r2SCAN meta-GGA run on Ti₃AlC–monoclinic HfO₂–Ti₃AlC junction with all three layers (001)-oriented, Ti atom (bonded to 2 C at 2.19 to 2.21 Å, 3 Al at 2.64 to 2.93 Å and 1 Hf at 3.23 Å; bonded to the added C; in the electrode's outer plane) at C on O's site (1.5 Å outside the electrode's outer plane) in a stack (remark: one small model of the interface; atoms move off their sites; the stack's own moments are left out) finished: titanium net charge from Bader partitioning of the ground-state density = 1.08 e
r2SCAN meta-GGA run on NbB2 (P6/mmm), Ti on Nb's site finished: net Bader charge of titanium = 1.52 e, μ(Ti) = 0 Bohr magnetons, relaxation volume ΔV_rel = -2.0 Å3, closest Ti-B contact = 2.42 Å, closest Ti-Nb contact = 3.10 Å
r2SCAN meta-GGA run on amorphous HfO2 between TiN(001) electrodes, Ti atom (bonded to 5 N at 2.03 to 2.12 Å and 1 O at 2.21 Å; bonded to the added O; 4.2 Å into the electrode from the electrode's outer plane) at O on N's site (4.2 Å into the electrode from the electrode's outer plane) in a stack (remark: one small model of the interface; the stack has a lower, rebuilt form) finished: titanium net charge from Bader partitioning of the ground-state density = 1.84 e
r²SCAN on r²SCAN+rVV10 geometries run on bare TiN(100) surface, surface Ti atom (bonded to 5 N, and to O of the adsorbate; 0.1 Å above the adsorbate-free surface's top heavy atom) beside reacted SOCl2 (split into OS (on Ti) and 2 × Cl (on Ti)), surface coverage 0.86 nm⁻² (remark: other products may be lower) finished: atoms-in-molecules (AIM) charge on Ti in the ground state = 1.99 e, q_Bader(Ti) with the core hole (hole charge included) = 1.64 e
r²SCAN on r²SCAN+rVV10 geometries run on bare (101) surface of anatase TiO₂, surface Ti atom (bonded to 5 O, and to N of the adsorbate; 0.8 Å below the adsorbate-free surface's top heavy atom) beside intact adsorbed N2O, surface coverage 0.86 nm⁻² finished: atoms-in-molecules (AIM) charge on Ti in the ground state = 2.28 e, q_Bader(Ti) with the core hole (hole charge included) = 2.09 e
r2SCAN meta-GGA run on metal-insulator-metal stack of monoclinic (010) ZrO₂ with (001) TiN electrodes and an additional oxygen dose of 5.5 × 10¹⁴ atoms/cm², Ti atom (bonded to 1 H at 1.75 Å and 6 N at 2.12 to 2.27 Å; bonded to the added H; 4.3 Å into the electrode from the electrode's outer plane) at interstitial H (3.3 Å into the electrode from the electrode's outer plane) in a stack (remark: one small model of the interface; a lower structure may be missing) finished: titanium net charge from Bader partitioning of the ground-state density = 1.76 e
r²SCAN on r²SCAN+rVV10 geometries run on clean wurtzite ZnO(101̄0), Ti atom (in Cl2Ti; bonded to 2 Cl, and to 4 O of the surface) of the adsorbed product of the step TiCl3* → TiCl2* + Cl* (earlier: TiCl4 dissociates at its bond to Cl), surface coverage 0.75 nm⁻² (remark: the product may have lower forms) finished: atoms-in-molecules (AIM) charge on Ti in the ground state = 2.23 e